Within PET-MAD-S 1.6 (machine-learned potential), BaSrPt (P4/nmm) is found to have an elastic stiffness constant C44 of 3.40 GPa, a Poisson's ratio from the Hill-averaged bulk and shear moduli of 0.397, a polycrystalline longitudinal sound velocity of 2.457 km s⁻¹, a transverse wave speed cT in a polycrystalline solid of 1.014 km s⁻¹ and a Debye characteristic temperature from elastic data of 105.8 K.
Within PET-OMat-S (machine-learned potential), ReNi5Al (P4/mmm, tetragonal) (constrained to the MnNi5Al lattice) is found to have an elastic stiffness constant C44 of 104.4 GPa, a Poisson's ratio from the Hill-averaged bulk and shear moduli of 0.344, a polycrystalline longitudinal sound velocity of 5.403 km s⁻¹, a transverse wave speed cT in a polycrystalline solid of 2.634 km s⁻¹ and a Debye characteristic temperature from elastic data of 382.9 K.
Ti3NiTe6 (R-3) was studied in PET-OMat-S (machine-learned potential), where its elastic stiffness constant C44 equals 39.55 GPa, its Poisson's ratio from the Hill-averaged bulk and shear moduli equals 0.253, its polycrystalline longitudinal sound velocity equals 3.733 km s⁻¹, its transverse wave speed cT in a polycrystalline solid equals 2.146 km s⁻¹ and its Debye characteristic temperature from elastic data equals 245.9 K.
Within PET-OMat-S (machine-learned potential), SrBiFeZrO6 (R3, rhombohedral) (remark: not the ground state) is found to have an elastic stiffness constant C44 of 57.68 GPa, a Poisson's ratio from the Hill-averaged bulk and shear moduli of 0.285, a polycrystalline longitudinal sound velocity of 5.482 km s⁻¹, a transverse wave speed cT in a polycrystalline solid of 3.005 km s⁻¹ and a Debye characteristic temperature from elastic data of 417.1 K.
NaFeP (P4/nmm, tetragonal) was studied in MACE-MPA-0 (machine-learned potential), where its elastic stiffness constant C44 equals 35.75 GPa, its Poisson's ratio from the Hill-averaged bulk and shear moduli equals 0.140, its polycrystalline longitudinal sound velocity equals 5.075 km s⁻¹, its transverse wave speed cT in a polycrystalline solid equals 3.283 km s⁻¹ and its Debye characteristic temperature from elastic data equals 424.4 K.
Within MACE-MPA-0 (machine-learned potential), Co2Ni (P-3m1, trigonal) is found to have an elastic stiffness constant C44 of 93.39 GPa, a Poisson's ratio from the Hill-averaged bulk and shear moduli of 0.279, a polycrystalline longitudinal sound velocity of 6.207 km s⁻¹, a transverse wave speed cT in a polycrystalline solid of 3.435 km s⁻¹ and a Debye characteristic temperature from elastic data of 513.2 K.
Within PET-OMat-S (machine-learned potential), CaHfCl6 (R-3, rhombohedral) is found to have an elastic stiffness constant C44 of 15.71 GPa, a Poisson's ratio from the Hill-averaged bulk and shear moduli of 0.173, a polycrystalline longitudinal sound velocity of 2.941 km s⁻¹, a transverse wave speed cT in a polycrystalline solid of 1.850 km s⁻¹ and a Debye characteristic temperature from elastic data of 198.2 K.
Within MACE-MPA-0 (machine-learned potential), NbCo3Al2 (P4/mmm, tetragonal) is found to have an elastic stiffness constant C44 of 102.0 GPa, a Poisson's ratio from the Hill-averaged bulk and shear moduli of 0.288, a polycrystalline longitudinal sound velocity of 6.631 km s⁻¹, a transverse wave speed cT in a polycrystalline solid of 3.616 km s⁻¹ and a Debye characteristic temperature from elastic data of 516.2 K.
MgSb2O6 (P-31m) was studied in SevenNet-l3i5 (machine-learned potential), where its elastic stiffness constant C44 equals 44.48 GPa, its Poisson's ratio from the Hill-averaged bulk and shear moduli equals 0.279, its polycrystalline longitudinal sound velocity equals 5.859 km s⁻¹, its transverse wave speed cT in a polycrystalline solid equals 3.244 km s⁻¹ and its Debye characteristic temperature from elastic data equals 467.2 K.
Ti2WFe3 (P4/mmm) was studied in MACE-MPA-0 (machine-learned potential), where its elastic stiffness constant C44 equals 96.35 GPa, its Poisson's ratio from the Hill-averaged bulk and shear moduli equals 0.306, its polycrystalline longitudinal sound velocity equals 5.495 km s⁻¹, its transverse wave speed cT in a polycrystalline solid equals 2.906 km s⁻¹ and its Debye characteristic temperature from elastic data equals 410.4 K.
Cd4SnO5 (I4, tetragonal) was studied in MACE-MPA-0 (machine-learned potential), where its elastic stiffness constant C44 equals 12.48 GPa, its Poisson's ratio from the Hill-averaged bulk and shear moduli equals 0.403, its polycrystalline longitudinal sound velocity equals 4.206 km s⁻¹, its transverse wave speed cT in a polycrystalline solid equals 1.698 km s⁻¹ and its Debye characteristic temperature from elastic data equals 236.0 K.
Rb2KAs (P63/mmc, hexagonal) was studied in MACE-MPA-0 (machine-learned potential), where its elastic stiffness constant C44 equals 5.99 GPa, its Poisson's ratio from the Hill-averaged bulk and shear moduli equals 0.289, its polycrystalline longitudinal sound velocity equals 2.852 km s⁻¹, its transverse wave speed cT in a polycrystalline solid equals 1.553 km s⁻¹ and its Debye characteristic temperature from elastic data equals 149.1 K.
Within SevenNet-l3i5 (machine-learned potential), RuRhCo2Al4 (I4/mmm, tetragonal) is found to have an elastic stiffness constant C44 of 91.69 GPa, a Poisson's ratio from the Hill-averaged bulk and shear moduli of 0.322, a polycrystalline longitudinal sound velocity of 6.639 km s⁻¹, a transverse wave speed cT in a polycrystalline solid of 3.405 km s⁻¹ and a Debye characteristic temperature from elastic data of 487.4 K.
Within CHGNet 0.3.0 (machine-learned potential), Cu2CoAlO4 (P-3m1, trigonal) is found to have an elastic stiffness constant C44 of 16.99 GPa, a Poisson's ratio from the Hill-averaged bulk and shear moduli of 0.376, a polycrystalline longitudinal sound velocity of 5.881 km s⁻¹, a transverse wave speed cT in a polycrystalline solid of 2.625 km s⁻¹ and a Debye characteristic temperature from elastic data of 406.1 K.
Within PET-OMat-S+D3(BJ) (machine-learned potential), ordered Mg0.4Hg0.2Zn0.4S (I-4m2, tetragonal) is found to have an elastic stiffness constant C44 of 31.60 GPa, a Poisson's ratio from the Hill-averaged bulk and shear moduli of 0.346, a polycrystalline longitudinal sound velocity of 4.795 km s⁻¹, a transverse wave speed cT in a polycrystalline solid of 2.327 km s⁻¹ and a Debye characteristic temperature from elastic data of 278.8 K.
Within MACE-MPA-0 (machine-learned potential), CoCuSb3 (P63mc, hexagonal) is found to have an elastic stiffness constant C44 of 24.60 GPa, a Poisson's ratio from the Hill-averaged bulk and shear moduli of 0.378, a polycrystalline longitudinal sound velocity of 3.858 km s⁻¹, a transverse wave speed cT in a polycrystalline solid of 1.709 km s⁻¹ and a Debye characteristic temperature from elastic data of 209.3 K.
Within HSE06, MoRh3Al2 (P4/mmm, tetragonal) is found to have an elastic stiffness constant C44 of 163.2 GPa, a Poisson's ratio from the Hill-averaged bulk and shear moduli of 0.254, a polycrystalline longitudinal sound velocity of 6.849 km s⁻¹, a transverse wave speed cT in a polycrystalline solid of 3.933 km s⁻¹ and a Debye characteristic temperature from elastic data of 547.0 K.
ZrFeGa5 (P4/mmm, tetragonal) was studied in PET-OMat-S (machine-learned potential), where its elastic stiffness constant C44 equals 63.98 GPa, its Poisson's ratio from the Hill-averaged bulk and shear moduli equals 0.248, its polycrystalline longitudinal sound velocity equals 5.097 km s⁻¹, its transverse wave speed cT in a polycrystalline solid equals 2.951 km s⁻¹ and its Debye characteristic temperature from elastic data equals 383.9 K.
Within SevenNet-0 (machine-learned potential), CePtPO (P4/nmm, tetragonal) is found to have an elastic stiffness constant C44 of 41.70 GPa, a Poisson's ratio from the Hill-averaged bulk and shear moduli of 0.358, a polycrystalline longitudinal sound velocity of 4.122 km s⁻¹, a transverse wave speed cT in a polycrystalline solid of 1.939 km s⁻¹ and a Debye characteristic temperature from elastic data of 253.9 K.
Within SevenNet-l3i5 (machine-learned potential), Sc3IrO6 (R-3, rhombohedral) is found to have an elastic stiffness constant C44 of 55.25 GPa, a Poisson's ratio from the Hill-averaged bulk and shear moduli of 0.363, a polycrystalline longitudinal sound velocity of 6.587 km s⁻¹, a transverse wave speed cT in a polycrystalline solid of 3.057 km s⁻¹ and a Debye characteristic temperature from elastic data of 445.9 K.
Sc2CoGa (P4/mmm, tetragonal) was studied in MACE-MPA-0 (machine-learned potential), where its elastic stiffness constant C44 equals 59.35 GPa, its Poisson's ratio from the Hill-averaged bulk and shear moduli equals 0.273, its polycrystalline longitudinal sound velocity equals 5.308 km s⁻¹, its transverse wave speed cT in a polycrystalline solid equals 2.968 km s⁻¹ and its Debye characteristic temperature from elastic data equals 382.6 K.
Within MACE-MPA-0 (machine-learned potential), CdAl2C (P63/mmc, hexagonal) is found to have an elastic stiffness constant C44 of 12.32 GPa, a Poisson's ratio from the Hill-averaged bulk and shear moduli of 0.347, a polycrystalline longitudinal sound velocity of 5.028 km s⁻¹, a transverse wave speed cT in a polycrystalline solid of 2.435 km s⁻¹ and a Debye characteristic temperature from elastic data of 332.5 K.
Mg2SnTe3 (P-3m1, trigonal) was studied in HSE06, where its elastic stiffness constant C44 equals 32.38 GPa, its Poisson's ratio from the Hill-averaged bulk and shear moduli equals 0.260, its polycrystalline longitudinal sound velocity equals 3.976 km s⁻¹, its transverse wave speed cT in a polycrystalline solid equals 2.265 km s⁻¹ and its Debye characteristic temperature from elastic data equals 246.1 K.
Within MACE-MPA-0 (machine-learned potential), Mg3Cd3Se2Te4 (P3m1, trigonal) is found to have an elastic stiffness constant C44 of 10.59 GPa, a Poisson's ratio from the Hill-averaged bulk and shear moduli of 0.345, a polycrystalline longitudinal sound velocity of 3.400 km s⁻¹, a transverse wave speed cT in a polycrystalline solid of 1.653 km s⁻¹ and a Debye characteristic temperature from elastic data of 171.9 K.